Simulation summary

Q: What does r2SCAN ΔSCF on HSE06 geometries give for an N atom (bonded to 2 Si at 1.73 to 1.79 Å and 1 Sb at 2.07 Å; bonded to the added Sb; 5.0 Å into the amorphous Si3N4 from the other interface) at a Si dangling bond (backed by three N) with Sb in place of the Si (charge +1; spin moment 1 μB; 6.7 Å into the amorphous Si3N4 from the interface) in a stack of SiO$_2$ on the Si$_3$N$_4$ substrate (remark: atoms' shifts narrowly missed their lab check; one small model of the interface; the mean of any spin-split line)?
A: The N 1s core-level shift relative to the same atom in the defect-free structure is 0.09 eV.

Q: What does RPBE give for interphase-boundary diffusion of Fe along coincidence-matched Cu(111)/β-Si$_3$N$_4$(0001) (coincidence-site match of 9:1 surface cells, θ = 0°, Si$_3$N$_4$ strain -0.3%, -0.3%) (remark: the same calculation in r2SCAN missed its lab check; an idealized interface)?
A: The migration barrier of the Fe_Cu–V_Cu complex in the [$\bar{1}$01] direction is 1.35 eV and the migration barrier of the Fe_Cu–V_Cu complex in the [1$\bar{2}$1] direction is 1.35 eV.

Q: What does HISS give for N on C's site next to O on C's site in 4H-SiC [P63mc] (on the hexagonal site of C and the quasi-cubic site of C, net spin 0 μB at charge +1 and 1 μB at charge 0, in a metastable form at charge +1) (remark: one charge is never the lowest (negative U); this method missed its lab check)?
A: The ε(+1/0) − E$_v$ is 3.25 eV and the E$_c$ − ε(+1/0) is 0.43 eV.

Q: What does RPBE give for NiSi (MnP prototype), (011) twin boundary, O interstitial (solute concentration at the boundary of 1 atom/0.66 nm²) (remark: not checked against measurements)?
A: The segregation energy from its most stable form, which pushes one Ni off its site into an interstice, in bulk NiSi (negative if bound) (most stable site) is -0.43 eV.

Task: estimate the HSE06 ΔSCF on r2SCAN+rVV10 geometries result for a C atom (in C2H7N, which has no bond to the surface; bonded to 3 H and N; one of 2 alike) of reacted Hf(NMe2)4 (split into C6H18HfN3 (on Hf and O) and C2H7N (with H from the slab, with no bond to the surface)) on hydroxylated monoclinic HfO2(-111), with 2.3 terminal OH and 2.3 bridging OH per nm² (coverage 0.76 per nm²) (remark: not checked against measurements; other products may be lower).
Answer: C 1s CLS referenced to C bonded to 3 H and N in free Hf(NMe2)4, average of 8 like atoms -0.14 eV

Q: What does r2SCAN+rVV10 give for a parallel bilayer of Bi2Te3 in AbCaB AbCaB stacking (sites lettered from the bottom, anions in capitals) (remark: not checked against measurements)?
A: The energy of the top of the valence band measured from the vacuum level on the upper side, at 0.08 of the distance from Γ to K is -5.370 eV, the layer 1 character of the valence-band maximum (bottom layer = 1) is 50 %, the layer 2 character of the valence-band maximum (bottom layer = 1) is 50 %, the conduction band minimum at Γ relative to the top vacuum level is -4.355 eV, the layer 1 contribution to the CBM (layers counted from the bottom) is 50 % and the layer 2 contribution to the CBM (layers counted from the bottom) is 50 %.

Task: estimate the r2SCAN on r2SCAN+rVV10 geometries result for a surface Ti atom (bonded to H and 9 Ti, and to O of the adsorbate; 0.2 Å above the adsorbate-free surface's top heavy atom) beside reacted HCOOH (split into CHO2 (on Ti) and H (on Ti)) on bare Ti(0001) (coverage 0.84 per nm²) (remark: other products may be lower).
Answer: ground-state q$_{Bader}$(Ti) 0.52 e and Bader charge of Ti with the core hole (hole charge included) -0.07 e

Q: What does harmonic transition-state theory on r2SCAN+rVV10//rev-vdW-DF2 give for the reaction Ta(NH)I4* + H* → Ta(NH)I3* + HI* on N-terminated ε-TaN(10-11) (remark: the same calculation in rev-vdW-DF2 missed its lab check on barriers; a pose with a barely broken bond is lower; a much lower path may exist)?
A: The lg(k$_{rev}$/s⁻¹) at 300 °C, site-normalised, unit coverages is 6.9.

Q: What does r2SCAN+rVV10 give for TiO$_2$ in the rutile structure with Ti partially replaced by Nd and Ta (1 and 1, respectively, in 16 formula units) (space group Cm, lowest-energy configuration sampled, fully relaxed at zero pressure, a ≤ b in the parent rutile frame) (remark: this method missed its lab check; the rutile cell is partly reconstructed; the rutile cell can't hold a distortion that may lower it; the cell is polar, so this may be a frozen ferroelectric's response; undoped rutile TiO2 comes out much too soft)?
A: The soft-mode frequency ω$_s$ in the a direction is 80 cm-1, the soft-mode frequency (E ∥ b) is 80 cm-1, the wavenumber of the soft transverse optical phonon polarised along c is 64 cm-1, the soft-mode fraction of the ionic dielectric tensor component ε$_{ion}$,aa is 0.39, the ratio of the soft-mode dielectric strength to the ionic permittivity along b is 0.39 and the soft-mode share of the c-axis lattice permittivity is 0.22.

Task: estimate the r²SCAN result for an O atom (bonded to 2 Ga and 1 Zn; 3.13 Å from the defect) (the higher in coupling of 2 such) at an O vacancy holding two H (charge +2; as one H on metal and a hydroxyl; the missing O was bonded to 2 Ga and 2 Zn; nearest metals Ga at 1.9 Å, Zn at 1.9 Å, Ga at 2.4 Å, Zn at 2.5 Å and Zn at 3.3 Å) in amorphous Ga-Zn oxide (Ga:Zn = 2:1) (remark: such values missed their lab check; a learned potential made the glass).
Answer: ¹⁷O quadrupolar coupling constant C_Q 5.00 MHz and quadrupolar asymmetry parameter η$_Q$ 0.49

Q: What does r2SCAN ΔSCF on r2SCAN+rVV10 geometries give for a surface W atom (bonded to 10 W, and to O of the adsorbate; 0.1 Å above the adsorbate-free surface's top heavy atom; one of 3 alike) beside intact adsorbed CF3COOH on W(110) (clean surface) (θ = 0.88 nm⁻²) (remark: its lab check passed, but had no case like this)?
A: The W 4f7/2 core-level binding energy (CLBE, Fermi-level reference, aligned to one measured peak) is 31.39 eV, the W 4f7/2 chemical shift referenced to the substrate's own W 4f7/2 line is 0.00 eV, the initial-state contribution to the substrate-referenced tungsten 4f7/2 binding-energy shift is 0.18 eV and the final-state relaxation term in BE(W 4f7/2) − BE(substrate W 4f7/2) is -0.18 eV.

Task: estimate the harmonic transition-state theory on r2SCAN+rVV10//rev-vdW-DF2 result for the reaction Ru(acac)3* → Ru(CH3C(O)CC(CH3)O)(acac)2* + H* on Al-terminated RuAl(100) precovered with 11.2 H per nm² (1.61 nm² cell, acac: acetylacetonate) (remark: the same calculation in rev-vdW-DF2 missed its lab check on clean surfaces' barriers; the barrier may be far too high, as the path may not begin at the reactant's lowest pose; may be too fast, as any rise to the separated fragments isn't counted).
Answer: log10(k$_f$/s⁻¹) at 200 °C -12.1, log10(k$_f$/s⁻¹) at 300 °C -8.1 and log10(k$_f$/s⁻¹) at 400 °C -5.3

Q: What does DD-PBE0 on HSE06 geometries give for Cd on Al's site in α-Al2O3 [R-3c] (charge +1, spin 1, about C3 symmetry, nucleus: Al with 6 O at 1.84 to 2.01 Å, 2.01 Å from the atom with the most spin)?
A: The e²qQ/h of ²⁷Al is 4.88 MHz and the Voronoi spin population of the atom is -0.008 electrons.

Task: estimate the ωB97X-D3(BJ) result for the transition state of the gas-phase protolysis Ti(N(CH3)2)2Cl2 + CH3OH → Ti(N(CH3)2)(CH3O)Cl2 + HN(CH3)2 (singlet pathway).
Answer: H-N distance (forming bond) 1.40 Å and Mayer bond order of the developing hydrogen–nitrogen bond 0.32

Q: What does HSE06 at r2SCAN's lattice give for a pair made of an arsenic-on-boron antisite and an interstitial hydrogen atom in cubic AsB (charge 0, C3v symmetry, local vibrational mode: the 2nd highest of 2, a bend or wag of H across its bond to As, 2-fold degenerate)?
A: The ω$_{harm}$ (64-site cell, 1 k-point) is 1012 cm-1.

Task: estimate the r²SCAN result for a free-standing (010) slab, 0.62 nm thick, of Si$_2$Ti [Fddd] (a the smallest lattice constant and c the largest, thickness 9 atomic layers, Si outermost on each face with the cut 0.72 Å above the next Ti layer, ordered one-sided adsorption of 4.9 H atoms per square nanometer on top).
Answer: electronic density of states D(E$_F$) per atom of the conducting material 0.334 states/(eV atom)